Calculated properties

Compound; Symmetry; Case; Functional; Remark; Result
orthorhombic TiHfN; Pmn2₁; (100) surface, film thickness 7.8 Å; GGA-PBEsol; -; E_vac − E_F 3.26 eV
YTeF; P4/nmm; -; GGA-PBEsol; -; ΔH_f -2.59 eV/atom
orthorhombic MoSi₂C₃; Imm2; (010) surface, film thickness 4.8 Å; SevenNet-l3i5 (machine-learned potential); -; surface energy per unit area 1.82 J/m²
orthorhombic ordered Si₀.₅Ge₀.₅O₂; Cmmm; (100) surface, film thickness 12.3 Å; GGA-PBEsol; -; IP 8.07 eV
trigonal Cd₁₂S₉TeSe₂; P31m; -; PET-OMat-S (machine-learned potential); -; ΔH_f -0.61 eV/atom
SnGeSSe3; P3m1; P substituting for Se (site 3 of 3), 1 in 12; LDA; -; "net spin magnetisation per cell 0.913 μ_B; largest atomic spin magnetic moment 0.183 μ_B"
orthorhombic WNbVTaO₈; Imm2; (100) surface, film thickness 10.0 Å; GGA-PBEsol; -; electronic density of states near the Fermi level (within about 0.2 eV) 0.457 states/eV per atom
ZrMoS4; Pmmn; -; PBE+D3(BJ); -; average volume per atom 19.0 A^3/atom
L10 AuCu; P4/mmm; (110) surface, 8.0 Å film; WC; doubtful: it includes the strain energy of another functional's geometry; surface energy per unit area 1.40 J/m²
SnVSeS₃; -; freestanding sheet; GGA-PBEsol; doubtful: the cell and its end members may not have kept one structure; E_mix (reference: VSnSe₄ and VSnS₄ sheets of the same type) -11.23 meV per atom
V2RhCoGe2; Pmn21; (100) surface, 7.4 Å film; GGA-PBEsol; -; electronic density of states near the Fermi level (within about 0.2 eV) 0.980 states/eV per atom
rhombohedral ordered Si₀.₅Ge₀.₂Sn₀.₃; R3m; -; GGA-PBEsol; -; ΔH_f 0.12 eV/atom